Calculated properties

ordered HfS0.5Se0.5Te (P3m1, trigonal) / rVV10 / density of states within about 0.4 eV of the Fermi level 0.271 states/eV per atom / shear modulus (Hill average) 20.57 GPa / Young's modulus (Hill average) 51.06 GPa / elastic constant C11 93.99 GPa / elastic constant C12 20.34 GPa / elastic constant C13 12.58 GPa
cobalt sulfide CoS (P4/nmm, tetragonal) / GAM / density of states within about 0.4 eV of the Fermi level 0.764 states/eV per atom / spin polarisation near the Fermi level 29.69 % / largest spin moment on one atom 0.547 μB
CsCl-type RuV / DFT-HSE06 / density of states within about 0.4 eV of the Fermi level 1.175 states/eV per atom
Mg2TiPb intermetallic (C2/m, monoclinic) / DFT-HSE06 / density of states within about 0.4 eV of the Fermi level 0.453 states/eV per atom
manganese nickel telluride MnNiTe4 (P2/m, monoclinic) / r²SCAN+rVV10 / density of states within about 0.4 eV of the Fermi level 0.469 states/eV per atom / spin polarisation near the Fermi level 27.01 % / highest zone-centre vibration of the computed cell 230.4 cm⁻¹ / largest spin moment on one atom 3.719 μB
ordered Ti3Mo0.5W1.5Al (I4mm, tetragonal) / DFT-r2SCAN / density of states within about 0.4 eV of the Fermi level 0.940 states/eV per atom / highest zone-centre vibration of the computed cell 339.5 cm⁻¹ / energy of mixing from Ti3Mo2Al and Ti3W2Al in the P4/mmm structure -0.093 meV/atom
nine-layer rhombohedral BaO3Ru, ε_[0001] = -0.8%, uniaxial / SOGGA11 / density of states within about 0.4 eV of the Fermi level 0.579 states/eV per atom / energy relative to the unstrained cell 0.512 meV/atom / uniaxial stress, positive in tension -1.574 GPa
Mg2InBi intermetallic (P4/mmm, tetragonal) / optB88-vdW / density of states within about 0.4 eV of the Fermi level 0.372 states/eV per atom
ZrSc3Mo6Cr2 intermetallic (R3m, rhombohedral) / DFT-r2SCAN / density of states within about 0.4 eV of the Fermi level 0.966 states/eV per atom
Ba3Hf3P4Sb2 (P-1, triclinic) / DFT (LDA) / density of states within about 0.4 eV of the Fermi level 0.257 states/eV per atom
Ta2FeCoNi4 (Cmmm) / DFT (LDA) / density of states within about 0.4 eV of the Fermi level 0.946 states/eV per atom / spin polarisation near the Fermi level -31.88 % / largest spin moment on one atom 1.362 μB
V3Pd2 (I4/mmm) / DFT (LDA) / density of states within about 0.4 eV of the Fermi level 0.902 states/eV per atom
Al5As3In2N4 (Cm, monoclinic) / DFT-HSE06 / density of states within about 0.4 eV of the Fermi level 0.042 states/eV per atom
tantalum hafnium aluminum boride TaHf2AlB8 (P6/mmm, hexagonal) / DFT-r2SCAN / density of states within about 0.4 eV of the Fermi level 0.167 states/eV per atom
ordered Mo0.5W1.5IrCu (C222, orthorhombic) / DFT-PBEsol / density of states within about 0.4 eV of the Fermi level 0.924 states/eV per atom / shear modulus (Hill average) 85.02 GPa / Young's modulus (Hill average) 232.7 GPa / highest zone-centre vibration of the computed cell 228.2 cm⁻¹ / energy of mixing from W2IrCu and Mo2IrCu in the I4/mmm structure -3.032 meV/atom / Poisson's ratio (Hill average) 0.368
Mg6La4CuAg (Fmm2) / DFT-HSE06 / density of states within about 0.4 eV of the Fermi level 0.678 states/eV per atom / shear modulus (Hill average) 18.94 GPa / Young's modulus (Hill average) 48.42 GPa / highest zone-centre vibration of the computed cell 254.4 cm⁻¹ / energy of mixing from Mg3La2Ag and Mg3La2Cu in the Pmm2 structure 1.521 meV/atom / Poisson's ratio (Hill average) 0.278